Simulation summary

When K2GeCl6 (I4/m) is calculated with r2SCAN+D3(BJ)-ATM, the V/N is 25.3 Å3/atom.

We ran GGA-PBEsol on HfPd (Cmcm) and found that its electron-phonon resistivity at 300 K is 47.9 micro-ohm cm.